Simulation summary

compound & symmetry & case & functional & remark & result \\
\hline
NbFe$_{2}$In & Fm$\bar{3}$m, cubic & - & GGA-PBEsol & - & theoretical band gap 0.00 eV \\
MgCdZnO$_{3}$ & P3m1, trigonal & (0001) in-plane biaxial strain of -1% & PBEsol+U & - & energy relative to the unstrained cell 2.148 meV/atom; mean in-plane stress, positive in tension -1.891 GPa \\
HfPt$_{2}$Au & P4/mmm, tetragonal & in the HfPt$_{2}$Ni lattice & HSE & - & lowest optical phonon at the zone centre (negative if imaginary) 115.5 cm⁻¹ \\
MoRuIrO$_{6}$ & P3m1, trigonal & - & r²SCAN & without LO-TO splitting & highest zone-center phonon frequency 622 cm⁻¹ \\
Ti3PbB & Pm-3m & on the lattice of Ti3GaB & mBEEF & - & theoretical band gap 0.00 eV \\
Ti$_{3}$Ga & Pm$\bar{3}$m, cubic & - & r²SCAN & - & theoretical band gap 0.00 eV \\
thallium(I) telluride & C2/m, monoclinic & in the In$_{2}$Te lattice & GGA-PBEsol & - & lowest optical phonon at the zone centre (negative if imaginary) 15.57 cm⁻¹ \\
ordered Cs$_{2}$Se$_{0.5}$Te$_{0.5}$ & P4/mmm, tetragonal & - & GW (G₀W₀@r2SCAN) & - & theoretical smallest direct gap 3.266 eV \\
orthorhombic NiGe & Pnma & +3% uniaxial strain along [010] & r²SCAN & doubtful & energy relative to the unstrained cell 4.035 meV/atom \\
SrInAlTe4 & P4/nbm & - & DD-r2SCANH & - & theoretical band gap 1.79 eV \\
Mn2C & Pnnm & - & PBEsol+SOC & - & density of states within about 0.2 eV of the Fermi level 0.586 states/eV per atom; largest spin moment on one atom 2.317 μB; largest orbital moment on one atom, in size 0.023 μB \\
AgCuAl2O4 & P-6m2 & +0.5% biaxial strain in the (0001) plane & PET-OMAD-S (machine-learned potential) & - & volume 10.5 Å³ per atom \\